When Ru(acac)3 adsorbed on β-Si3N4(0001) with 6.0 NH2 and 6.0 NH per nm² (molecular adsorption, coverage 0.67 nm⁻²) is calculated with r2SCAN+rVV10, the Bader net charge on the adsorbed molecule or its fragments is -0.02 e, the vacuum level shift upon adsorption is -0.12 eV and the absolute Hirshfeld spin moment of the adsorbate is 0.99 Bohr magnetons.
We ran rev-vdW-DF2 on MoO(OH) adsorbed on Mo/N-terminated β-Mo2N(001) and found that its net adsorbate charge (Bader partitioning of the electron density) is -0.70 e, its work-function difference between the surface with and without the adsorbate, one adsorbate per 1.08 nm² is -0.16 eV and its maximum harmonic vibrational wavenumber of the adsorbate is 3665 cm-1.
When SiH3(NMe2) adsorbed on Si(100)-(2×1), with one NH2 and one H on each dimer, and every NH2 on the same side of the row (coverage 0.85 per nm², intact) is calculated with r2SCAN+rVV10, the Bader net charge on the adsorbed molecule or its fragments is -0.01 e and the vacuum level shift upon adsorption is -0.03 eV.
We ran rev-vdW-DF2 on PF3 adsorbed on Rh(111) with a precoverage of 2.0 CN nm⁻² (cell cross-section 1.01 nm^2) and found that its net adsorbate charge (Bader partitioning of the electron density) is 0.11 e, its adsorption-induced work function shift Δφ is -0.01 eV and its maximum harmonic vibrational wavenumber of the adsorbate is 834 cm-1.
When Ta(CH3OH)(CH3O)2(NH) adsorbed on N-terminated ε-TaN(10-11) is calculated with rev-vdW-DF2, the net adsorbate charge (Bader partitioning of the electron density) is -0.20 e, the work-function difference between the surface with and without the adsorbate, one adsorbate per 1.12 nm² is -1.08 eV and the maximum harmonic vibrational wavenumber of the adsorbate is 3309 cm-1.
When CF2 on trimethylsilylated α-cristobalite SiO2(101) (2.4 OSiMe3 and 2.4 OH per nm²) (molecular adsorption, coverage 0.61 nm⁻²) is calculated with r2SCAN+rVV10 (remark: one of several forms of this termination; at best metastable, as a reacted form is lower in r2SCAN+rVV10), the Bader net charge on the adsorbed molecule or its fragments is 0.02 e and the vacuum level shift upon adsorption is -0.10 eV.
We ran r2SCAN+rVV10 on MeNH2 adsorbed on amorphous HfO2 with 6.7 OH per nm² (coverage 0.84 per nm², intact) (remark: one small patch, and a learned potential made the glass) and found that its Bader net charge on the adsorbed molecule or its fragments is 0.06 e and its vacuum level shift upon adsorption is -0.40 eV.
We ran r2SCAN+rVV10 on MeNHNH2 adsorbed on bare Cu(111) (coverage 1.14 per nm², intact) and found that its Bader net charge on the adsorbed molecule or its fragments is 0.11 e and its ΔWF on adsorption is -1.64 eV.